tetragonal CoSn2 (101)/hexagonal V2AlC (0001) | r2SCAN+rVV10 | separation work: 3.50 J/m² | smallest cross-interface atomic separation: 2.52 Å | work function difference (film minus the substrate): -0.518 eV
orthorhombic Nb5B6 (010) contact to tetragonal LuVO4 (110) | r2SCAN+rVV10 with HSE06 band edges (remark: this method failed a lab check: a barrier's change between two metals on one substrate) | ΦBn: 0.484 eV | ΦBp: 3.94 eV
matlockite-type LaOBr (001)–Ir (111) interface | r2SCAN+rVV10 | vertical distance across the interface: 3.03 Å
Ta2MoS6 bilayer | r2SCAN+rVV10 | normal stiffness: 79.5 GPa/nm | interlayer sliding stiffness: 20.6 GPa/nm | vertical distance between the layers' facing surface atoms: 3.01 Å
orthorhombic RuGa2 (001)/orthorhombic BaBr2 (001), lattice match 2 | r2SCAN+rVV10 | separation work: 0.712 J/m² | smallest cross-interface atomic separation: 2.70 Å | interfacial dipole: 1.18 eV
I41/amd Mo2N(101) on P63/mmc BN(0001), fit 2 | r2SCAN+rVV10 with HSE06 band edges (remark: this method failed a lab check: a barrier's change between two metals on one substrate) | ΦBn: 2.00 eV | ΦBp: 3.52 eV
α-PbBiVO5 | r2SCAN meta-GGA | shear modulus of elasticity: 18 GPa | tensile modulus: 42 GPa
film of cubic CsF (100) on orthorhombic BaGeO3 (001) | r2SCAN+rVV10 with HSE06 band edges | valence band discontinuity ΔEv (positive if higher in the film): -1.22 eV | conduction band discontinuity ΔEc (positive if higher in the film): 0.625 eV
film of CaO on GaN | r2SCAN meta-GGA (remark: a learned potential made the glass) | insulator density: 2.84 g cm⁻³ | optical permittivity of the dielectric: 3.27
Pm-3m CsCl(110) on P42/mnm SnO2(100) | r2SCAN+rVV10 with HSE06 band edges | valence band discontinuity ΔEv (positive if higher in the film): -0.0498 eV | conduction band discontinuity ΔEc (positive if higher in the film): 3.69 eV
monolayer PdSe2 on RuO2(110) | r2SCAN+rVV10 with HSE06 band edges (remark: this method failed a lab check: a barrier's change between two contacts, against spectra) | ΦBn: 1.26 eV | ΦBp: 0.981 eV
cubic Ca (111)/cubic CoSi2 (111) | r2SCAN+rVV10 | separation work: 2.88 J/m² | smallest cross-interface atomic separation: 2.89 Å | work function difference (film minus the substrate): -2.07 eV